Relaxed structures from a DFT study of these cases:
- an O vacancy with added 2 H near the interface of Al2O3 on GaN(0001)
- an O vacancy near the interface of Al2O3 on GaN(0001)

They can include metastable forms and reference structures, such as a clean host or a free molecule. Learned potentials proposed many of the starting structures, and made any amorphous part.

A periodic cell (Al52Ga75H6N75O78), relaxed in r2SCAN:
286
Lattice="11.4785 0 0 -0.4415 11.47 0 -0.3313 -0.3754 23.6772" pbc="T T T"
N 7.844 5.502 0.014
N 0.787 10.089 0.014
N 8.731 2.457 0.093
N 2.522 4.014 0.085
N 10.94 4.796 0.091
N 4.738 6.269 0.149
N 6.947 8.557 0.134
N 6.53 0.176 0.217
N 0.331 1.692 0.172
N 1.674 7.068 0.244
N 3.891 9.365 0.175
N 10.027 7.842 0.302
N 9.143 10.89 0.286
Ga 5.152 1.489 0.666
Ga 2.151 2.197 0.7
Ga 10.469 3.018 0.75
Ga 7.349 3.741 0.666
Ga 2.534 10.631 0.742
Ga 4.309 4.473 0.753
Ga 1.206 5.25 0.794
Ga 9.565 6.003 0.793
Ga 6.545 6.753 0.767
Ga 3.47 7.572 0.819
Ga 0.333 8.362 0.832
Ga 5.657 9.834 0.82
Ga 10.961 11.343 0.79
Ga 8.29 0.739 0.85
Ga 8.667 9.088 0.894
N 5.184 1.452 2.651
N 2.115 2.209 2.664
N 10.503 2.981 2.701
N 7.394 3.737 2.662
N 4.311 4.499 2.707
N 1.226 5.272 2.733
N 9.609 6.021 2.74
N 6.528 6.794 2.723
N 2.541 10.63 2.7
N 10.955 11.382 2.729
N 8.285 0.7 2.772
N 3.438 7.569 2.751
N 0.353 8.339 2.763
N 8.718 9.098 2.809
N 5.646 9.862 2.752
Ga 3.433 0.945 3.341
Ga 5.641 3.222 3.332
Ga 6.506 0.193 3.363
Ga 0.355 1.708 3.351
Ga 8.73 2.494 3.362
Ga 2.55 3.986 3.354
Ga 10.942 4.756 3.377
Ga 7.841 5.506 3.357
Ga 4.763 6.279 3.361
Ga 1.673 7.051 3.392
Ga 10.058 7.807 3.386
Ga 6.952 8.576 3.405
Ga 3.868 9.364 3.372
Ga 0.796 10.121 3.399
Ga 9.181 10.893 3.392
N 6.524 0.187 5.314
N 3.434 0.945 5.304
N 0.361 1.706 5.311
N 8.752 2.477 5.32
N 5.65 3.23 5.297
N 2.553 3.995 5.315
N 10.955 4.759 5.33
N 7.86 5.524 5.312
N 4.766 6.296 5.318
N 1.674 7.052 5.342
N 10.072 7.812 5.337
N 6.972 8.595 5.348
N 3.875 9.363 5.327
N 0.795 10.114 5.344
N 9.194 10.888 5.339
Ga 8.297 0.687 5.95
Ga 5.196 1.452 5.949
Ga 7.417 3.743 5.942
Ga 4.322 4.506 5.934
Ga 6.54 6.802 5.946
Ga -0.078 -0.072 5.98
Ga 2.118 2.217 5.971
Ga 10.523 2.978 5.97
Ga 1.235 5.268 5.983
Ga 9.628 6.028 5.967
Ga 3.439 7.575 5.957
Ga 0.353 8.33 5.984
Ga 8.756 9.098 5.965
Ga 5.643 9.877 5.961
Ga 2.554 10.639 5.974
N -0.057 -0.079 7.941
N 8.303 0.672 7.91
N 5.193 1.453 7.912
N 2.124 2.227 7.947
N 10.544 2.977 7.939
N 7.431 3.744 7.9
N 4.33 4.522 7.898
N 9.638 6.024 7.93
N 6.56 6.823 7.898
N 3.439 7.584 7.923
N 0.361 8.327 7.948
N 8.783 9.099 7.922
N 5.648 9.889 7.922
N 2.551 10.643 7.937
N 1.237 5.273 7.962
Ga 8.768 2.454 8.504
Ga 5.656 3.237 8.493
Ga 7.868 5.535 8.533
Ga 4.792 6.315 8.484
Ga 7.002 8.624 8.508
Ga 3.88 9.377 8.541
Ga 6.532 0.206 8.562
Ga 3.434 0.948 8.581
Ga 0.372 1.688 8.602
Ga 2.579 4.01 8.572
Ga 10.948 4.764 8.612
Ga 1.679 7.06 8.575
Ga 10.081 7.797 8.583
Ga 0.803 10.099 8.606
Ga 9.214 10.89 8.557
N 8.788 2.442 10.444
N 5.673 3.244 10.449
N 4.818 6.346 10.44
N 7.841 5.529 10.504
N 7.029 8.668 10.453
N 3.877 9.381 10.519
N 9.249 10.901 10.511
N 6.506 0.245 10.552
N 3.41 0.953 10.577
N 0.379 1.657 10.608
N 2.628 4.029 10.576
N 10.942 4.765 10.637
N 1.705 7.052 10.59
N 10.086 7.761 10.557
N 0.822 10.044 10.591
Ga 7.463 3.711 10.977
Ga 3.492 7.579 11.01
Ga 5.154 1.523 11.134
Ga 10.511 2.934 11.114
Ga 4.433 4.572 11.051
Ga 6.567 6.874 11.063
Ga 8.81 9.132 11.074
Ga 5.671 9.901 11.067
Ga 8.325 0.676 11.161
Ga 2.114 2.259 11.184
Ga 1.27 5.274 11.168
Ga 0.349 8.268 11.247
Ga 2.552 10.63 11.213
Ga -0.042 -0.151 11.262
Ga 9.549 6.02 11.274
H 8.395 0.633 12.697
O 7.472 3.262 12.82
O 6.622 7.393 12.84
O 5.092 4.819 12.867
O 9.117 9.041 12.936
O 5.376 9.853 12.904
O 4.726 2.139 13.009
O 3.81 7.353 13.004
O 1.879 2.564 13.095
O 10.472 2.91 13.059
O 1.263 5.24 13.08
O 8.927 6.126 13.119
O -0.202 10.862 13.098
O 2.627 10.864 13.136
O 0.21 7.983 13.239
H 3.079 7.821 13.442
Al 5.885 3.364 13.604
Al 8.219 7.714 13.647
Al 8.859 2.809 13.847
Al 0.518 3.653 13.79
Al 5.44 8.286 13.889
Al 4.225 10.71 13.942
Al 10.636 9.385 13.994
Al 3.308 2.395 14.122
Al 4.236 5.71 14.123
Al 0.387 6.458 14.116
Al 1.625 -0.135 14.311
O 10.842 5.075 14.568
O 8.643 1.286 14.764
O 3.965 3.967 14.946
Al 9.165 5.633 14.907
H 2.853 6.236 14.852
O 7.03 8.595 14.894
O 5.512 0.392 14.955
O 4.25 9.264 14.99
O 5.23 6.784 15.075
O 9.608 7.506 15.096
O 0.427 0.915 15.174
O 3.058 0.965 15.173
O 6.476 2.948 15.229
O 8.808 3.904 15.188
O 0.8 9.819 15.238
O 9.518 10.249 15.254
Al 10.173 0.525 15.39
O 0.968 3.448 15.514
Al 7.001 1.113 15.559
O 7.554 5.871 15.851
O 0.831 6.358 15.935
Al 8.032 9.622 15.974
Al 6.583 7.307 16.217
Al -0.088 4.774 16.324
Al 7.377 4.122 16.363
Al 2.479 6.505 16.412
Al 4.47 0.866 16.466
O 7.249 11.054 16.544
Al 0.597 2.027 16.664
Al 4.283 4.007 16.727
Al 4.057 9.13 16.712
O 2.521 8.2 16.829
O 10.32 1.422 16.875
Al 1.002 9.251 16.864
O 9.949 5.731 16.975
Al 9.67 7.498 16.982
O 8.036 8.247 17.102
O 6.137 1.397 17.162
O 3.816 2.405 17.245
O 5.857 4.493 17.402
O 3.139 5.242 17.4
O 5.328 8.028 17.358
O 10.856 8.776 17.389
O 3.93 10.762 17.403
O -0.128 3.545 17.643
O 8.482 3.79 17.793
Al 7.152 0.355 18.064
O 1.521 1.406 18.098
Al 9.598 2.471 18.066
O 1.558 9.898 18.46
O 8.488 1.183 18.749
Al 9.079 5.317 18.683
Al 3.281 2.332 18.949
O 9.692 7.192 18.962
Al 5.048 7.665 19.088
Al 10.253 9.274 19.053
Al 1.506 0.005 19.207
Al 5.86 4.633 19.247
O 5.881 10.775 19.212
O -0.652 10.998 19.227
O 2.103 3.686 19.321
O 1.576 6.644 19.298
O 3.709 8.81 19.335
O 8.661 10.093 19.293
Al 4.062 10.66 19.349
Al 2.867 5.33 19.371
O 4.59 6.005 19.394
Al 0.276 3.463 19.455
O 3.387 0.617 19.574
O 10.564 2.148 19.565
O 10.637 4.93 19.609
Al 1.9 8.455 19.608
Al 9.843 0.469 19.672
O 4.775 3.255 19.668
O 7.521 5.214 19.683
Al -0.253 6.669 19.848
O 6.488 8.085 19.922
Al 7.099 9.679 19.852
O 0.085 8.511 20.05
O 1.554 -0.278 21.107
O 6.714 2.078 21.316
O 0.536 3.617 21.332
O 2.989 5.169 21.28
O 3.939 10.605 21.287
O 9.288 0.603 21.395
O 2.022 8.632 21.422
O 3.375 2.289 21.543
O 5.776 4.779 21.476
Al 5.221 2.922 21.56
O 8.932 3.853 21.573
Al 7.588 5.134 21.643
O 10.794 6.369 21.591
O 7.227 9.756 21.614
Al 3.14 0.461 21.676
O 8.014 6.927 21.709
O 4.801 7.645 21.696
O 10.006 9.27 21.727
Al 0.451 9.589 21.755
Al 8.328 2.126 21.886
Al 2.224 3.651 21.891
Al 10.583 4.538 21.873
Al 6.617 8.068 21.886
Al 4.447 5.899 21.973
Al 3.634 8.998 22.011
Al 9.607 7.544 22.166
Al 8.742 10.473 22.155
H -0.017 1.298 22.828
H 6.241 -0.225 22.873
H 1.335 6.72 22.901
N 3.083 0.51 23.634
N 5.25 2.871 23.625

A periodic cell (Al52Ga75H6N75O78), relaxed in r2SCAN:
286
Lattice="11.4785 0 0 -0.4415 11.47 0 -0.3313 -0.3754 23.6772" pbc="T T T"
N 7.874 5.502 0.016
N 0.807 10.092 0.021
N 8.756 2.458 0.102
N 2.544 4.022 0.052
N 10.968 4.791 0.096
N 6.97 8.556 0.14
N 6.549 0.178 0.215
N 0.348 1.693 0.173
N 4.755 6.273 0.151
N 1.692 7.071 0.243
N 3.911 9.368 0.175
N 10.055 7.839 0.299
N 9.165 10.891 0.291
Ga 5.171 1.492 0.66
Ga 2.166 2.21 0.687
Ga 7.372 3.745 0.669
Ga 4.322 4.479 0.747
Ga 2.554 10.639 0.735
Ga 10.49 3.017 0.762
Ga 1.232 5.251 0.791
Ga 9.589 6.004 0.798
Ga 6.565 6.751 0.768
Ga 3.486 7.578 0.819
Ga 0.353 8.366 0.839
Ga 5.676 9.833 0.819
Ga 10.981 11.345 0.797
Ga 8.307 0.737 0.852
Ga 8.689 9.085 0.894
N 5.187 1.453 2.644
N 2.114 2.215 2.653
N 10.505 2.983 2.709
N 7.396 3.739 2.661
N 4.31 4.5 2.7
N 1.228 5.273 2.73
N 9.612 6.021 2.745
N 6.531 6.792 2.723
N 2.543 10.633 2.693
N 10.957 11.384 2.733
N 8.288 0.7 2.773
N 3.44 7.57 2.751
N 0.354 8.34 2.768
N 8.72 9.095 2.809
N 5.65 9.861 2.752
Ga 3.431 0.948 3.33
Ga 5.64 3.225 3.327
Ga 6.506 0.192 3.361
Ga 0.355 1.709 3.352
Ga 8.729 2.495 3.363
Ga 2.549 3.987 3.353
Ga 10.943 4.758 3.385
Ga 7.841 5.507 3.364
Ga 4.764 6.279 3.361
Ga 1.673 7.051 3.392
Ga 10.057 7.807 3.395
Ga 6.953 8.572 3.408
Ga 3.869 9.367 3.367
Ga 0.798 10.122 3.399
Ga 9.181 10.889 3.394
N 6.51 0.183 5.311
N 3.414 0.944 5.29
N 0.339 1.704 5.311
N 8.734 2.481 5.319
N 5.634 3.233 5.289
N 2.533 3.994 5.313
N 10.936 4.759 5.339
N 7.84 5.525 5.32
N 4.752 6.294 5.317
N 1.655 7.051 5.34
N 10.05 7.811 5.347
N 3.859 9.363 5.319
N 0.776 10.114 5.342
N 9.177 10.881 5.34
N 6.955 8.586 5.352
Ga 8.285 0.689 5.943
Ga 5.175 1.453 5.93
Ga 7.397 3.743 5.947
Ga 4.303 4.505 5.931
Ga 3.423 7.574 5.948
Ga 11.38 -0.074 5.982
Ga 2.095 2.213 5.963
Ga 10.501 2.975 5.978
Ga 1.217 5.269 5.986
Ga 9.604 6.026 5.979
Ga 6.519 6.797 5.967
Ga 0.332 8.329 5.984
Ga 8.73 9.095 5.978
Ga 5.626 9.869 5.958
Ga 2.536 10.638 5.964
N -0.098 -0.081 7.942
N 8.286 0.677 7.896
N 5.156 1.453 7.88
N 2.079 2.218 7.933
N 7.394 3.743 7.905
N 4.291 4.515 7.892
N 9.591 6.019 7.946
N 6.514 6.812 7.933
N 3.408 7.585 7.906
N 0.32 8.325 7.946
N 8.731 9.093 7.942
N 5.617 9.876 7.918
N 2.514 10.638 7.92
N 10.503 2.971 7.951
N 1.203 5.277 7.968
Ga 6.507 0.209 8.507
Ga 8.721 2.457 8.526
Ga 5.618 3.229 8.489
Ga 4.728 6.306 8.5
Ga 6.954 8.613 8.54
Ga 3.839 9.373 8.534
Ga 3.4 0.945 8.558
Ga 0.333 1.681 8.616
Ga 2.54 3.993 8.554
Ga 10.906 4.758 8.607
Ga 7.825 5.52 8.569
Ga 1.656 7.075 8.567
Ga 10.039 7.795 8.589
Ga 0.764 10.101 8.596
Ga 9.174 10.886 8.567
N 6.492 0.252 10.447
N 5.611 3.226 10.432
N 3.37 0.954 10.525
N 8.719 2.451 10.468
N 4.706 6.323 10.46
N 6.942 8.646 10.534
N 3.821 9.396 10.493
N 9.188 10.885 10.527
N 0.327 1.641 10.63
N 2.563 4.005 10.558
N 7.774 5.522 10.568
N 1.673 7.073 10.568
N 10.025 7.766 10.561
N 0.763 10.05 10.569
N 10.887 4.762 10.657
Ga 4.364 4.524 11.045
Ga 1.222 5.288 11.041
Ga 6.445 6.846 11.032
Ga 5.592 9.968 11.022
Ga 5.141 1.478 11.094
Ga 10.448 2.919 11.119
Ga 7.368 3.691 11.068
Ga 3.435 7.629 11.127
Ga 8.749 9.122 11.1
Ga 8.261 0.672 11.162
Ga 2.081 2.232 11.198
Ga 0.306 8.275 11.218
Ga 2.491 10.644 11.18
Ga -0.103 -0.175 11.282
Ga 9.499 6.034 11.299
H 8.272 0.593 12.696
O 5.281 10.214 12.845
O 7.273 3.222 12.878
O 4.938 4.646 12.897
O 4.879 1.633 12.963
O 1.219 5.312 13.043
O 6.23 7.213 12.959
O 3.811 7.613 12.993
O 8.91 8.941 12.989
O 1.792 2.617 13.069
O 10.345 2.932 13.068
O 0.146 8.014 13.11
O -0.347 10.781 13.118
O 2.485 10.943 13.053
O 8.827 6.183 13.25
H 2.141 5.382 13.414
Al 7.866 7.652 13.55
Al 0.386 3.651 13.747
Al 4.613 6.172 13.704
Al 4.549 -0.144 13.829
Al 5.59 3.119 13.76
Al 5.112 8.72 13.771
Al 8.693 2.823 13.867
Al 10.513 9.264 14.022
Al 0.208 6.698 14.281
Al 1.112 11.182 14.275
H 3.069 5.724 14.453
Al 2.69 2.473 14.609
O 10.942 5.046 14.61
O 8.624 1.276 14.768
O 6.87 8.609 14.843
O 4.112 3.443 14.995
Al 9.231 5.643 14.965
O 4.188 9.602 14.973
O 5.538 0.504 15.128
O 10.156 7.526 15.109
O 3.039 0.814 15.178
O 0.427 0.877 15.155
O 8.832 3.944 15.181
O 0.762 9.711 15.228
O 9.454 10.24 15.242
Al 10.157 0.518 15.34
O 6.585 2.933 15.277
O 1.219 3.328 15.389
O 4.891 6.753 15.374
Al 7.034 1.165 15.674
O 7.532 5.942 15.768
O 1.167 6.325 15.802
Al 7.953 9.648 15.923
Al 2.976 6.507 16.049
Al 6.51 7.339 16.2
Al 7.408 4.161 16.332
Al 0.151 4.88 16.33
Al 4.505 0.884 16.568
O 7.235 11.057 16.605
Al 0.576 1.965 16.69
Al 4.364 3.916 16.708
O 2.676 8.17 16.736
Al 4.108 9.248 16.657
O 10.287 1.481 16.816
Al 1.116 9.155 16.838
O 10.046 5.758 16.892
O 8.137 8.209 16.923
Al 9.802 7.539 16.97
O 6.185 1.46 17.299
O 3.229 5.212 17.266
O 3.814 2.37 17.365
O 5.921 4.486 17.39
O 5.422 8.202 17.378
O -0.522 8.788 17.436
O 0.083 3.584 17.535
O 3.98 10.797 17.503
O 8.543 3.84 17.76
Al 7.158 0.346 18.138
O 1.47 1.308 18.051
Al 9.542 2.45 18.057
O 1.621 9.848 18.453
Al 9.14 5.342 18.663
O 8.518 1.169 18.787
O 9.729 7.178 18.92
Al 3.439 2.368 19.111
Al 5.087 7.706 19.069
Al 10.312 9.287 19.064
Al 1.559 -0.03 19.184
Al 5.93 4.67 19.224
Al 2.917 5.36 19.249
O 2.189 3.688 19.307
O 4.643 6.025 19.313
O 1.614 6.644 19.282
O 8.701 10.072 19.276
O 5.919 10.768 19.292
O -0.609 10.992 19.266
Al 0.35 3.475 19.386
O 3.746 8.805 19.406
Al 4.098 10.651 19.393
O 10.605 2.184 19.48
O 10.717 4.936 19.509
O 3.403 0.613 19.603
Al 1.939 8.436 19.624
Al 9.907 0.486 19.682
O 4.909 3.274 19.704
O 7.588 5.223 19.677
Al -0.205 6.66 19.828
O 6.533 8.072 19.926
Al 7.152 9.663 19.869
O 0.115 8.492 20.068
O 1.588 -0.297 21.109
O 3.045 5.189 21.235
O 6.763 2.075 21.341
O 0.572 3.625 21.287
O 3.967 10.613 21.316
O 9.355 0.613 21.401
O 2.045 8.616 21.442
O 3.409 2.31 21.476
O 5.827 4.816 21.486
Al 5.293 2.954 21.583
O 8.981 3.849 21.563
Al 7.636 5.144 21.643
O 10.803 6.337 21.56
O 7.278 9.747 21.626
Al 3.16 0.464 21.671
O 8.051 6.93 21.713
O 4.841 7.648 21.706
O 10.042 9.266 21.734
Al 2.262 3.686 21.849
Al 0.484 9.583 21.763
Al 8.376 2.128 21.901
Al 10.627 4.52 21.887
Al 6.65 8.063 21.895
Al 4.476 5.909 21.975
Al 3.662 8.993 22.008
Al 9.647 7.537 22.162
Al 8.787 10.475 22.161
H -0.008 1.294 22.829
H 6.259 -0.225 22.872
H 1.357 6.728 22.901
N 3.101 0.527 23.623
N 5.272 2.88 23.62

A periodic cell (Al52Ga75H6N75O78), relaxed in r2SCAN:
286
Lattice="11.4785 0 0 -0.4415 11.47 0 -0.3313 -0.3754 23.6772" pbc="T T T"
N 7.858 5.499 0.042
N 0.795 10.088 0.032
N 8.739 2.455 0.106
N 2.532 4.006 0.093
N 10.949 4.793 0.094
N 6.539 0.174 0.232
N 0.337 1.69 0.187
N 4.748 6.264 0.161
N 6.961 8.552 0.152
N 3.905 9.364 0.189
N 1.684 7.065 0.252
N 10.04 7.836 0.304
N 9.152 10.884 0.3
Ga 5.158 1.487 0.669
Ga 2.159 2.195 0.699
Ga 10.474 3.021 0.748
Ga 7.355 3.739 0.666
Ga 2.544 10.628 0.739
Ga 8.299 0.736 0.85
Ga 4.316 4.471 0.752
Ga 1.214 5.244 0.786
Ga 9.576 6.001 0.793
Ga 6.553 6.748 0.768
Ga 3.482 7.57 0.812
Ga 0.341 8.36 0.83
Ga 5.669 9.829 0.822
Ga 10.968 11.34 0.792
Ga 8.679 9.08 0.893
N 5.182 1.451 2.666
N 2.111 2.211 2.674
N 10.5 2.983 2.711
N 7.393 3.737 2.676
N 4.306 4.499 2.719
N 1.224 5.272 2.737
N 6.526 6.795 2.733
N 2.538 10.632 2.708
N 10.953 11.385 2.739
N 8.284 0.703 2.78
N 9.61 6.022 2.751
N 3.435 7.57 2.754
N 0.352 8.341 2.77
N 8.718 9.098 2.816
N 5.645 9.864 2.762
Ga 3.429 0.946 3.34
Ga 5.638 3.224 3.331
Ga 6.504 0.195 3.364
Ga 0.35 1.711 3.351
Ga 8.727 2.497 3.363
Ga 2.545 3.988 3.354
Ga 10.94 4.758 3.379
Ga 7.838 5.508 3.355
Ga 4.759 6.282 3.357
Ga 1.67 7.051 3.387
Ga 10.056 7.809 3.385
Ga 6.949 8.576 3.403
Ga 3.865 9.366 3.365
Ga 0.793 10.123 3.398
Ga 9.176 10.895 3.39
N 6.511 0.195 5.319
N 3.418 0.952 5.307
N 0.343 1.713 5.316
N 8.739 2.486 5.327
N 5.638 3.238 5.3
N 2.537 4 5.321
N 10.941 4.764 5.338
N 7.843 5.53 5.313
N 4.753 6.302 5.316
N 1.659 7.056 5.341
N 10.056 7.82 5.34
N 6.956 8.6 5.348
N 3.859 9.37 5.322
N 0.779 10.122 5.347
N 9.179 10.898 5.341
Ga 5.181 1.461 5.948
Ga 7.403 3.751 5.947
Ga 4.309 4.514 5.93
Ga 6.524 6.808 5.949
Ga 3.427 7.581 5.948
Ga 11.384 -0.063 5.98
Ga 8.282 0.697 5.954
Ga 2.099 2.22 5.971
Ga 10.506 2.983 5.978
Ga 1.22 5.275 5.986
Ga 9.608 6.034 5.96
Ga 0.339 8.335 5.979
Ga 8.736 9.108 5.96
Ga 5.625 9.883 5.956
Ga 2.541 10.643 5.971
N -0.085 -0.062 7.938
N 8.28 0.691 7.912
N 5.167 1.468 7.903
N 2.091 2.23 7.942
N 10.517 2.985 7.948
N 7.41 3.756 7.902
N 4.308 4.531 7.884
N 9.604 6.033 7.914
N 6.531 6.831 7.898
N 3.419 7.591 7.901
N 0.337 8.336 7.937
N 8.748 9.117 7.91
N 5.616 9.898 7.908
N 2.53 10.65 7.927
N 1.215 5.283 7.964
Ga 8.737 2.471 8.534
Ga 5.634 3.252 8.498
Ga 7.837 5.547 8.548
Ga 4.758 6.324 8.498
Ga 6.965 8.636 8.508
Ga 3.853 9.374 8.549
Ga 6.503 0.213 8.552
Ga 3.41 0.956 8.577
Ga 0.343 1.699 8.623
Ga 2.564 4.009 8.556
Ga 10.911 4.78 8.598
Ga 1.671 7.08 8.572
Ga 10.043 7.811 8.556
Ga 0.776 10.116 8.588
Ga 9.185 10.904 8.562
N 5.64 3.263 10.437
N 4.766 6.347 10.43
N 6.969 8.689 10.441
N 6.472 0.256 10.513
N 3.379 0.965 10.549
N 8.749 2.473 10.473
N 2.6 4.02 10.535
N 7.804 5.552 10.511
N 10.027 7.786 10.5
N 3.836 9.38 10.498
N 0.781 10.078 10.549
N 9.207 10.921 10.508
N 0.342 1.68 10.629
N 10.897 4.794 10.594
N 1.681 7.079 10.554
Ga 7.41 3.739 11.037
Ga 5.137 1.53 11.116
Ga 10.475 2.973 11.149
Ga 4.398 4.577 11.07
Ga 1.243 5.282 11.069
Ga 6.506 6.892 11.068
Ga 3.465 7.595 11.138
Ga 8.75 9.146 11.071
Ga 5.614 9.927 11.082
Ga 8.276 0.692 11.173
Ga 2.095 2.264 11.204
Ga 0.296 8.3 11.161
Ga 2.522 10.631 11.186
Ga -0.087 -0.148 11.284
Ga 9.517 6.062 11.273
H 8.284 0.615 12.704
O 6.555 7.412 12.833
O 4.768 2.011 12.939
O 7.391 3.35 12.861
O 4.918 4.759 12.906
O 1.264 5.205 12.936
O 9.007 9.046 12.907
O 5.285 9.956 12.896
O 3.812 7.424 12.962
O 0.067 8.013 13.024
O 1.913 2.552 13.114
O 10.455 3.062 13.066
O 8.974 6.171 13.11
O -0.276 10.825 13.095
O 2.555 10.87 13.059
Al 8.128 7.717 13.652
Al 5.761 3.338 13.754
Al 0.549 3.715 13.818
Al 5.286 8.364 13.846
Al 8.803 2.902 13.903
Al 4.169 5.988 13.938
Al 0.632 6.596 13.895
Al 10.531 9.297 14.002
Al 4.135 10.829 13.995
Al 3.356 2.185 14.091
Al 1.138 11.204 14.302
O 8.73 1.31 14.723
O -0.393 5.381 14.689
Al 9.309 5.757 14.918
H 1.698 7.226 14.874
O 6.982 8.631 14.873
O 5.589 0.454 14.96
O 4.252 3.465 14.976
H 2.965 5.537 14.968
O 4.221 9.376 15.011
O 3.152 0.712 15.112
O 5.138 6.878 15.066
O 9.614 7.646 15.08
O 0.48 0.867 15.189
O 6.772 2.936 15.21
O 9.042 4.009 15.206
O 0.744 9.705 15.215
O 9.486 10.256 15.221
Al 10.208 0.507 15.372
O 0.893 3.429 15.537
Al 7.094 1.125 15.575
O 7.53 5.905 15.664
Al 8.021 9.614 15.96
Al 6.549 7.316 16.155
Al 7.514 4.182 16.328
Al -0.113 4.784 16.45
Al 2.398 6.384 16.41
Al 4.553 0.826 16.495
O 7.3 11.073 16.557
Al 0.575 1.994 16.681
Al 4.361 3.91 16.709
Al 4.05 9.098 16.707
O 10.325 1.345 16.895
O 9.777 5.758 16.939
O 2.561 8.124 16.855
Al 1.02 9.137 16.853
O 0.819 6.122 16.97
Al 9.67 7.533 17.014
O 8.017 8.235 17.091
O 6.186 1.41 17.175
O 3.83 2.321 17.274
O 5.946 4.463 17.35
O 3.298 5.181 17.405
O 5.351 8.034 17.362
O 10.837 8.82 17.402
O 3.984 10.733 17.441
O -0.203 3.463 17.679
O 8.513 3.766 17.806
Al 7.185 0.359 18.08
O 1.525 1.386 18.11
Al 9.638 2.445 18.083
O 1.582 9.856 18.45
Al 9.096 5.317 18.685
O 8.513 1.174 18.791
Al 3.278 2.304 18.95
O 9.738 7.187 18.98
Al 5.079 7.654 19.076
Al 10.288 9.265 19.076
Al 1.532 -0.032 19.198
Al 5.898 4.616 19.176
O 5.919 10.782 19.237
O 2.113 3.663 19.331
Al 2.922 5.302 19.327
O 8.693 10.077 19.339
O -0.624 10.982 19.272
O 4.656 5.992 19.425
O 3.754 8.805 19.397
Al 4.102 10.647 19.355
Al 0.289 3.437 19.467
O 1.68 6.634 19.479
O 3.4 0.593 19.599
O 10.583 2.122 19.619
O 10.657 4.915 19.619
Al 1.948 8.433 19.635
Al 9.87 0.453 19.701
O 4.803 3.256 19.659
O 7.538 5.203 19.688
Al -0.175 6.646 19.828
O 6.505 8.08 19.943
Al 7.12 9.672 19.865
O 0.121 8.503 20.071
O 1.576 -0.284 21.127
O 6.72 2.059 21.348
O 3.049 5.116 21.293
O 3.984 10.612 21.32
O 9.304 0.592 21.429
O 0.555 3.603 21.353
Al 5.235 2.931 21.538
O 5.809 4.758 21.532
O 2.046 8.653 21.46
O 3.407 2.277 21.556
O 8.942 3.845 21.59
Al 7.601 5.123 21.632
O 10.822 6.358 21.591
O 7.241 9.744 21.637
Al 3.166 0.451 21.666
O 8.031 6.912 21.727
O 4.828 7.636 21.738
O 10.029 9.259 21.752
Al 0.473 9.583 21.751
Al 8.342 2.116 21.888
Al 2.249 3.638 21.884
Al 10.6 4.537 21.854
Al 6.634 8.056 21.888
Al 4.476 5.884 21.967
Al 3.666 8.998 22.012
Al 9.634 7.528 22.154
Al 8.758 10.457 22.162
H -0.011 1.296 22.843
H 6.244 -0.226 22.888
H 1.341 6.719 22.909
N 3.092 0.509 23.649
N 5.259 2.866 23.653
